Calculated properties

Compound  System  Method  Remark  Quadrupole coupling C_Q of ¹⁷O [MHz]
amorphous InGaZnO4 generated with a cooling rate of 270 K/ps  O atom (bonded to 2 Ga and 1 Zn at 1.85 to 2.03 Å), defect-free quenched configuration #1  r2SCAN with semicore states  such values missed their lab check; a learned potential made the glass  4.77